Computed values

Within rev-vdW-DF2 on r2SCAN+rVV10 geometries, the reaction W-O + NH3 → W-NH2 + H-O of one molecule with one W-O bond in a-WO₃ (one bond selected for low E_product, r = 1.83 Å, θ(W–O–W) = 112°, nearest neighbors of attacked W: 6 O, of leaving O: 2 W) (remark: not checked against measurements; a learned potential made the glass; other bonds change too; its cells are open ones, with large voids; the search is unsure in glasses with a metal) is found to have an energy of the pre-reaction complex relative to the gas-phase molecule and the bare glass of -1.41 eV.
Within r2SCAN on r2SCAN+rVV10 geometries, the reaction Si-O + HBr → Si-Br + H-O of one molecule with one Si-O bond in normal-density SiO₂ continuous random network generated by bond switching (one bond selected for low E_product, r = 1.63 Å, θ(Si–O–Si) = 133°, nearest neighbors of attacked Si: 4 O, of leaving O: 2 Si) (remark: not checked against measurements; the glass is a bond-switching model) is found to have an energy of the pre-reaction complex relative to the gas-phase molecule and the bare glass of -0.19 eV.
The reaction Ge-S + HBr → Ge-Br + H-S of one molecule with one Ge-S bond in a-GeS₂ (a single typical 2.22 Å bond between the attacked Ge (bound to 4 S) and the leaving S (bound to 2 Ge, bond angle 106°)) was studied in rev-vdW-DF2 on r2SCAN+rVV10 geometries (remark: not checked against measurements; a learned potential made the glass), where its energy of the pre-reaction complex relative to the gas-phase molecule and the bare glass equals -0.34 eV.
Within rev-vdW-DF2 on r2SCAN+rVV10 geometries, the reaction Si-O + H2 → Si-H + H-O of one molecule with one Si-O bond in borosilicate glass (BSG) with 4 B atoms per 15 Si atoms (Si₃₀B₈O₇₂ cell) (a single typical 1.62 Å bond between the attacked Si (bound to 4 O) and the leaving O (bound to 2 Si, bond angle 136°)) (remark: not checked against measurements; the glass is a bond-switching model) is found to have an energy of the pre-reaction complex relative to the gas-phase molecule and the bare glass of 0.15 eV.
The reaction Ca-O + H2 → Ca-H + H-O of one molecule with one Ca-O bond in a-CaMgSi₂O₆ (at one 2.45 Å bond picked for a low product, with the attacked Ca bonded to 5 O, and the leaving O to 1 Si, 1 Mg and 1 Ca at angles of 98° and 137° to the bond) was studied in r2SCAN on r2SCAN+rVV10 geometries (remark: not checked against measurements; a learned potential made the glass; other bonds change too; the search is unsure in glasses with a metal), where its energy of the pre-reaction complex relative to the gas-phase molecule and the bare glass equals 0.28 eV.
Within r2SCAN+rVV10, the reaction Si-O + CH3OH → Si-OCH3 + H-O of one molecule with one Si-O bond in porous organosilicate glass (SiCOH) with two methyl groups to three Si (modelled as Si27C18O45H54) (at one 1.63 Å bond picked for a low product, with the attacked Si bonded to 3 O and 1 C, and the leaving O to 2 Si at an angle of 138° to the bond) (remark: not checked against measurements; the glass is a bond-switching model) is found to have an energy of the pre-reaction complex relative to the gas-phase molecule and the bare glass of -0.39 eV.
Within PBE0-D3(BJ) on r2SCAN+rVV10 geometries, the reaction P-O + CH3OH → P-OCH3 + H-O of one molecule with one P-O bond in amorphous Si₂₈B₆P₄O₇₅ (BPSG, 3 B : 2 P : 14 Si) (one scissile bond (1.56 Å, chosen for a low TS), attacked P center bound to 4 O, leaving-group O to 1 P and 1 Si at 147° to the scissile bond) (remark: not checked against measurements; the glass is a bond-switching model) is found to have an energy of the pre-reaction complex relative to the gas-phase molecule and the bare glass of -0.54 eV.
Within r2SCAN+rVV10, the reaction Si-O + CH3OH → Si-OCH3 + H-O of one molecule with one Si-O bond in a-Si₂N₂O (one representative site, d(Si–O) = 1.61 Å, ∠Si–O–Si = 114°, attacked Si bound to 3 O + 1 N, leaving O to 2 Si) (remark: not checked against measurements; a learned potential made the glass) is found to have an energy of the pre-reaction complex relative to the gas-phase molecule and the bare glass of 1.48 eV.
The reaction Si-O + CH3OH → Si-OCH3 + H-O of one molecule with one Si-O bond in organosilicate glass (SiCOH) with CH3/Si = 1 (Si₂₂C₂₂O₃₃H₆₆ model) (one site picked for a low-lying TS, d(Si–O) = 1.63 Å, ∠Si–O–Si = 132°, attacked Si bound to 3 O + 1 C, leaving O to 2 Si) was studied in rev-vdW-DF2 on r2SCAN+rVV10 geometries (remark: not checked against measurements; the glass is a bond-switching model), where its energy of the pre-reaction complex relative to the gas-phase molecule and the bare glass equals -0.47 eV.
Within r2SCAN on r2SCAN+rVV10 geometries, the reaction Si-H + H2 → Si-H + H2 of one molecule with one Si-H bond in hydrogenated amorphous silicon carbonitride (SiCN:H) with 21% H (modelled as Si46N32C26H28) (at one 1.49 Å bond picked as typical, with the attacked Si bonded to 1 H, 2 N and 1 C, and the leaving H to 1 Si) (remark: not checked against measurements; the glass is a bond-switching model; this glass's gap and easiest reactions may be those of defects) is found to have an energy of the pre-reaction complex relative to the gas-phase molecule and the bare glass of -0.05 eV.
The reaction Si-O + CH3OH → Si-OCH3 + H-O of one molecule with one Si-O bond in amorphous carbon-doped silicon oxide (SiCOH) with a methyl/Si molar ratio of one third (represented by Si₃₀C₁₀O₅₅H₃₀) (one bond selected for low E_TS, r = 1.63 Å, CN(attacked Si) = 4 O, CN(leaving O) = 2 Si, θ(Si–O–Si) = 126°) was studied in rev-vdW-DF2 on r2SCAN+rVV10 geometries (remark: not checked against measurements; the glass is a bond-switching model), where its energy of the pre-reaction complex relative to the gas-phase molecule and the bare glass equals -0.58 eV.
The reaction Si-C + HBr → Si-Br + H-C of one molecule with one Si-C bond in a-SiOCN containing 11 at.% H (Si₄₀O₄₀N₁₈C₁₀H₁₄ cell) (d(Si–C) = 1.98 Å, bond selected for a low-lying TS and product, attacked Si bonded to 2 O + 1 N + 1 C, leaving C bonded to 2 H + 2 Si, angles 97°, 109°, 140° to the bond) was studied in r2SCAN on r2SCAN+rVV10 geometries (remark: not checked against measurements; the glass is a bond-switching model), where its energy of the pre-reaction complex relative to the gas-phase molecule and the bare glass equals -0.28 eV.